Computed values

| compound | case | method | remark | result |
|---|---|---|---|---|
| germanium–germanium bond cleavage of Ge(GeH3)3–GeH3 by HF with H3O⁺ in water, modelling germanium | 3 explicit H2O added, c(etchant) = 1 mol/L, etchant parts already associated, dissociative | ωB97M-V/SMD//B3LYP-D4 | this method missed its lab check; the change with temperature is unreliable; ωB97M-V's barriers for Ge and SiGe are far above those from measured etch rates | maximum Gibbs energy rise from the reactants or any minimum to a later transition state at 80 °C 182.2 kJ mol⁻¹; log10 of the Eyring rate constant per bond (s⁻¹) at 80 °C and 1 M preassociated etchant -14.1 |
| splitting of the Si-H bond of the SiGeSn model compound Si(SiH3)(SnH3)(OH)-H by the F⁻ anion in water | associative pathway, 3 additional explicit waters, etchant concentration 1 mol/L | ωB97M-V/SMD//B3LYP-D4 | this method missed its lab check; the change with temperature is unreliable | maximum Gibbs energy rise from the reactants or any minimum to a later transition state at 80 °C 99.7 kJ mol⁻¹; log₁₀(k_TST/s⁻¹) per bond (80 °C, [etchant] = 1 M) -1.9 |
| aqueous cleavage of the Ge-Si bond of GeH2-Si on an edge of a ten-atom cage cut from silicon and capped with H, as on a (100) face, with Si elsewhere (a cluster model of SiGe) by water | direct reaction in pure water with 3 more waters included explicitly, no intermediate adduct | ωB97M-V/SMD//B3LYP-D4 | this method missed its lab check; the change with temperature is unreliable; rough, as its top isn't a saddle; ωB97M-V's barriers for Ge and SiGe are far above those from measured etch rates | maximum Gibbs energy rise from the reactants or any minimum to a later transition state at 80 °C 181.3 kJ mol⁻¹; log₁₀(k_TST/s⁻¹) per bond (pure H₂O, 80 °C) -14.0; maximum Gibbs energy rise from the reactants or any minimum to a later transition state at 160 °C 194.0 kJ mol⁻¹; log₁₀(k_TST/s⁻¹) per bond (pure H₂O, 160 °C) -10.4 |
| the aqueous oxidation of the Si-Si bond of Si(OH)3-Si(OH)3 (a cluster model of silicon) by peracetic acid | 3 further explicit waters, etchant at 1 mol/L, multistep oxidation | ωB97M-V/SMD//B3LYP-D4 | this method missed its lab check; the change with temperature is unreliable | maximum Gibbs energy rise from the reactants or any minimum to a later transition state at 80 °C 100.3 kJ mol⁻¹; log₁₀(k_TST/s⁻¹) per bond (80 °C, [etchant] = 1 M) -2.0 |
| H3PO4-mediated splitting of the Ti–O bond in the Ti(OSiH3)2(OH)-OSiH3 cluster model of titanium silicate in aqueous media | pathway with the entering group first bound to the metal, at 1 M etchant with 3 more explicit waters | ωB97M-V/SMD//B3LYP-D4 | this method missed its lab check; the change with temperature is unreliable; rough, as its top isn't a saddle; the metal has fewer neighbors than in many solids, so may react far more easily than its film; the metal may hold too few waters; ωB97M-V's barriers on metals are below measured ones; forms with a further bridge, which can be much lower, were left out | maximum Gibbs energy rise from the reactants or any minimum to a later transition state at 80 °C 53.0 kJ mol⁻¹; log₁₀(k_TST/s⁻¹) per bond (80 °C, [etchant] = 1 M) 5.0; maximum Gibbs energy rise from the reactants or any minimum to a later transition state at 160 °C 62.4 kJ mol⁻¹; log₁₀(k_TST/s⁻¹) per bond (160 °C, [etchant] = 1 M) 5.4 |
| H3O⁺-mediated In–N bond hydrolysis in InF2(H2O)–NHIn(OH)2(H2O) (InN cluster model) in aqueous solution | explicit solvation by 3 extra waters, 1 molar etchant, hydrolytic mechanism | ωB97M-V/SMD//B3LYP-D4 | this method missed its lab check; the change with temperature is unreliable; the metal has fewer neighbors than in many solids, so may react far more easily than its film; the metal may hold too few waters; ωB97M-V's barriers on metals are below measured ones; forms with a further bridge, which can be much lower, were left out | maximum Gibbs energy rise from the reactants or any minimum to a later transition state at 80 °C 76.4 kJ mol⁻¹; log₁₀(k_TST/s⁻¹) per bond (80 °C, [etchant] = 1 M) 1.6; maximum Gibbs energy rise from the reactants or any minimum to a later transition state at 160 °C 76.2 kJ mol⁻¹; log₁₀(k_TST/s⁻¹) per bond (160 °C, [etchant] = 1 M) 3.8 |
| Si-H bond scission in Si(SiH3)F2-H by HF plus H3O⁺ in aqueous solution (model of silicon) | with 3 extra water molecules treated explicitly, 1 mol L⁻¹ preassembled etchant, via an associative pathway | ωB97M-V/SMD//B3LYP-D4 | this method missed its lab check; the change with temperature is unreliable | maximum Gibbs energy rise from the reactants or any minimum to a later transition state at 80 °C 76.5 kJ mol⁻¹; log10 of the Eyring rate constant per bond (s⁻¹) at 80 °C and 1 M preassociated etchant 1.6 |
| the aqueous cleavage of the Si-N bond of Si(NHSiH3)2F-NHSiH3 (a cluster model of silicon nitride) by water (helped by H2SO4) | 3 further explicit waters, etchant at 1 mol/L, its parts already together, associative path | ωB97M-V/SMD//B3LYP-D4 | this method missed its lab check; the change with temperature is unreliable; another of the molecules may react from a side branch more easily; ωB97M-V's Si-N barriers are far below those from measured etch rates | largest free energy barrier at 80 °C measured from the reactants or any preceding on- or off-pathway minimum 44.8 kJ mol⁻¹; log10 of the Eyring rate constant per bond (s⁻¹) at 80 °C and 1 M preassociated etchant 6.2; largest free energy barrier at 160 °C measured from the reactants or any preceding on- or off-pathway minimum 61.1 kJ mol⁻¹; log10 of the Eyring rate constant per bond (s⁻¹) at 160 °C and 1 M preassociated etchant 5.6 |
| Si–Ge bond cleavage in SiH2(GeH3)-GeH3 (a cluster model of SiGe) by HF in aqueous solution | associative pathway, 2 additional explicit waters, etchant concentration 1 mol/L | ωB97M-V/SMD//B3LYP-D4 | this method missed its lab check; the change with temperature is unreliable; ωB97M-V's barriers for Ge and SiGe are far above those from measured etch rates | maximum Gibbs energy rise from the reactants or any minimum to a later transition state at 80 °C 114.7 kJ mol⁻¹; log₁₀(k_TST/s⁻¹) per bond (80 °C, [etchant] = 1 M) -4.1 |
| reaction of HF(aq) with the low-k SiOCH model cluster Si(OH)3-CH3 that cleaves the Si–C bond | no additional explicit waters, 1 M etchant, associative pathway | ωB97M-V/SMD//B3LYP-D4 | this method missed its lab check; the change with temperature is unreliable | maximum Gibbs energy rise from the reactants or any minimum to a later transition state at 80 °C 165.1 kJ mol⁻¹; log₁₀(k_TST/s⁻¹) per bond (80 °C, [etchant] = 1 M) -11.6 |
| aqueous cleavage of the Si-O bond of the silicon oxynitride cluster model Si(NH2)3-OSiH3 by HF with HCl | with 3 extra water molecules treated explicitly, 1 mol L⁻¹ preassembled etchant, via an associative pathway | ωB97M-V/SMD//B3LYP-D4 | this method missed its lab check; the change with temperature is unreliable; probably overstates the barrier, as another protonated group would leave first | largest free energy barrier at 80 °C measured from the reactants or any preceding on- or off-pathway minimum 103.3 kJ mol⁻¹; log10 of the Eyring rate constant per bond (s⁻¹) at 80 °C and 1 M preassociated etchant -2.4 |
| Si-Br bond breaking on halogen-etched silicon with H2O as the attacking species (Si(SiH3)3-Br cluster, aq.) | +6 explicit H2O, pure H2O, associative | ωB97M-V/SMD//B3LYP-D4 | this method missed its lab check; the change with temperature is unreliable; rough, as its top isn't a saddle | maximum Gibbs energy rise from the reactants or any minimum to a later transition state at 80 °C 34.5 kJ mol⁻¹; log₁₀(k_TST/s⁻¹) per bond (pure H₂O, 80 °C) 7.8; maximum Gibbs energy rise from the reactants or any minimum to a later transition state at 160 °C 47.5 kJ mol⁻¹; log₁₀(k_TST/s⁻¹) per bond (pure H₂O, 160 °C) 7.2 |
| H2SO5-induced oxidation in water of the Ge–Si linkage in a Ge(OH)3–SiH3 cluster representing SiGe | extra explicit H2O: 3, etchant: 1 M and preassociated, oxidation: multistep | ωB97M-V/SMD//B3LYP-D4 | this method missed its lab check; the change with temperature is unreliable; ωB97M-V's barriers for Ge and SiGe are far above those from measured etch rates | maximum Gibbs energy rise from the reactants or any minimum to a later transition state at 80 °C 81.7 kJ mol⁻¹; log10 of the Eyring rate constant per bond (s⁻¹) at 80 °C and 1 M preassociated etchant 0.8; maximum Gibbs energy rise from the reactants or any minimum to a later transition state at 130 °C 92.3 kJ mol⁻¹; log10 of the Eyring rate constant per bond (s⁻¹) at 130 °C and 1 M preassociated etchant 1.0 |
| water attack on the Si-H bond of the SiH(GeH3)2-H cluster (model for SiGe), aided by NH3, in aqueous solution | associative pathway, 3 additional explicit waters, etchant concentration 1 mol/L | ωB97M-V/SMD//B3LYP-D4 | this method missed its lab check; the change with temperature is unreliable; rough, as its top isn't a saddle | maximum Gibbs energy rise from the reactants or any minimum to a later transition state at 80 °C 113.7 kJ mol⁻¹; log₁₀(k_TST/s⁻¹) per bond (80 °C, [etchant] = 1 M) -4.0 |
| aqueous cleavage of the Ge-Ge bond of GeH3-GeH3 (a cluster model of germanium) by F⁻ with NH4⁺ | 3 extra explicit H2O, [preassociated etchant] = 1 M, direct route, no adduct | ωB97M-V/SMD//B3LYP-D4 | this method missed its lab check; the change with temperature is unreliable; ωB97M-V's barriers for Ge and SiGe are far above those from measured etch rates | maximum Gibbs energy rise from the reactants or any minimum to a later transition state at 80 °C 158.8 kJ mol⁻¹; log10 of the Eyring rate constant per bond (s⁻¹) at 80 °C and 1 M preassociated etchant -10.6 |
| the aqueous cleavage of the Si-N bond of Si(OH)3-NHSi(OH)3 (a cluster model of silicon nitride) by HF2⁻ with NH4⁺ | 3 further explicit waters, etchant at 1 mol/L, its parts already together, associative path | ωB97M-V/SMD//B3LYP-D4 | this method missed its lab check; the change with temperature is unreliable; ωB97M-V's Si-N barriers are far below those from measured etch rates | maximum Gibbs energy rise from the reactants or any minimum to a later transition state at 80 °C 61.6 kJ mol⁻¹; log10 of the Eyring rate constant per bond (s⁻¹) at 80 °C and 1 M preassociated etchant 3.8 |
| Si–Si cleavage step in silicon wet etching by aqueous OH⁻ with N(CH3)4⁺ (cluster model SiF3-SiH3) | with 3 extra water molecules treated explicitly, 1 mol L⁻¹ preassembled etchant, via an associative pathway | ωB97M-V/SMD//B3LYP-D4 | this method missed its lab check; the change with temperature is unreliable | maximum Gibbs energy rise from the reactants or any minimum to a later transition state at 80 °C 75.9 kJ mol⁻¹; log10 of the Eyring rate constant per bond (s⁻¹) at 80 °C and 1 M preassociated etchant 1.6 |
| F⁻-mediated oxidation of the Si-Si linkage of cluster Si(SiH3)2F-SiH3 (silicon model) by H2O2 in H2O | extra explicit H2O: 3, etchant: 1 M and preassociated, oxidation: multistep | ωB97M-V/SMD//B3LYP-D4 | this method missed its lab check; the change with temperature is unreliable | maximum Gibbs energy rise from the reactants or any minimum to a later transition state at 80 °C 56.7 kJ mol⁻¹; log10 of the Eyring rate constant per bond (s⁻¹) at 80 °C and 1 M preassociated etchant 4.5 |
| cleavage of the Ge–Si bond by aqueous F⁻ in the GeH2(SiH3)-SiH3 cluster model of SiGe | with 6 extra water molecules treated explicitly, 1 mol L⁻¹ etchant, direct pathway involving no adduct | ωB97M-V/SMD//B3LYP-D4 | this method missed its lab check; the change with temperature is unreliable; rough, as its top isn't a saddle; ωB97M-V's barriers for Ge and SiGe are far above those from measured etch rates | maximum Gibbs energy rise from the reactants or any minimum to a later transition state at 80 °C 169.3 kJ mol⁻¹; log₁₀(k_TST/s⁻¹) per bond (80 °C, [etchant] = 1 M) -12.2 |
| H3O⁺-mediated In–N bond hydrolysis in InCl2(H2O)–NHIn(OH)2(H2O) (InN cluster model) in aqueous solution | explicit solvation by 3 extra waters, 1 molar etchant, hydrolytic mechanism | ωB97M-V/SMD//B3LYP-D4 | this method missed its lab check; the change with temperature is unreliable; the metal has fewer neighbors than in many solids, so may react far more easily than its film; the metal may hold too few waters; ωB97M-V's barriers on metals are below measured ones; forms with a further bridge, which can be much lower, were left out | maximum Gibbs energy rise from the reactants or any minimum to a later transition state at 80 °C 70.7 kJ mol⁻¹; log₁₀(k_TST/s⁻¹) per bond (80 °C, [etchant] = 1 M) 2.4; maximum Gibbs energy rise from the reactants or any minimum to a later transition state at 160 °C 72.5 kJ mol⁻¹; log₁₀(k_TST/s⁻¹) per bond (160 °C, [etchant] = 1 M) 4.2 |
| Ge(GeH3)3-H + H2SO5 reaction (Ge–H oxidation, aqueous, Ge cluster model) | 1 mol dm⁻³ preassociated etchant, 3 further water molecules treated explicitly, oxidation in one elementary step | ωB97M-V/SMD//B3LYP-D4 | this method missed its lab check; the change with temperature is unreliable; B3LYP-D4 and ωB97M-V disagree, so the saddle may be misplaced; probably too high, as this functional overestimates saddles with a long O-O bond; ωB97M-V's barriers for Ge and SiGe are far above those from measured etch rates | maximum Gibbs energy rise from the reactants or any minimum to a later transition state at 80 °C 124.6 kJ mol⁻¹; log10 of the Eyring rate constant per bond (s⁻¹) at 80 °C and 1 M preassociated etchant -5.6; maximum Gibbs energy rise from the reactants or any minimum to a later transition state at 130 °C 133.3 kJ mol⁻¹; log10 of the Eyring rate constant per bond (s⁻¹) at 130 °C and 1 M preassociated etchant -4.3 |
| OH⁻-induced Si–H bond rupture in Si(SiH3)3-H (a molecular model of silicon) in aqueous media | no additional explicit waters, 1 M etchant, associative pathway | ωB97M-V/SMD//B3LYP-D4 | this method missed its lab check; the change with temperature is unreliable; with so few waters the barrier may be far off | maximum Gibbs energy rise from the reactants or any minimum to a later transition state at 80 °C 46.6 kJ mol⁻¹; log₁₀(k_TST/s⁻¹) per bond (80 °C, [etchant] = 1 M) 6.0 |
| reaction in which HF, acting with the H3O⁺ cation, splits the Zr–O bond of Zr(OSiH3)2(OH)–OSiH3 (a cluster model of zirconium silicate) in water | reactants plus 3 explicit H2O, preformed etchant complex conc. 1 M, incoming group attaches to the metal first | ωB97M-V/SMD//B3LYP-D4 | this method missed its lab check; the change with temperature is unreliable; the metal has fewer neighbors than in many solids, so may react far more easily than its film; the metal may hold too few waters; ωB97M-V's barriers on metals are below measured ones; forms with a further bridge, which can be much lower, were left out | maximum Gibbs energy rise from the reactants or any minimum to a later transition state at 80 °C 29.5 kJ mol⁻¹; log10 of the Eyring rate constant per bond (s⁻¹) at 80 °C and 1 M preassociated etchant 8.5 |
| Si-Si bond rupture of SiF2-Si under attack by water (with help from NH3) in aqueous solution, on an edge of a ten-atom cage of silicon with H caps, as on a (100) face (cluster model) | associative pathway, 3 additional explicit waters, etchant concentration 1 mol/L | ωB97M-V/SMD//B3LYP-D4 | this method missed its lab check; the change with temperature is unreliable | maximum Gibbs energy rise from the reactants or any minimum to a later transition state at 80 °C 40.6 kJ mol⁻¹; log₁₀(k_TST/s⁻¹) per bond (80 °C, [etchant] = 1 M) 6.9 |